Compound & Space group & Theory & Remark & Calculated E_b of the optical-gap exciton [eV] \\
\hline
AuLaS2 & Pbcm & the Wannier-Mott model (on r2SCAN's masses and permittivity) & by the Wannier-Mott model & 0.09 \\